Calculated properties

Task: estimate the LAK on r²SCAN geometries result for an In atom (bonded to 5 O; to 6 O without the defect; 2.79 Å from the defect) at interstitial H (charge +1; as a hydroxyl; nearest metals Ga at 2.4 Å, In at 2.6 Å, In at 2.8 Å, Zn at 2.9 Å and Ga at 3.1 Å) in InGaZnO₄ quenched into the amorphous state at 270 K ps⁻¹ (remark: such values missed their lab check, which had only other elements; a learned potential made the glass).
Answer: ¹¹⁵In NMR quadrupolar coupling parameter C_Q -279 MHz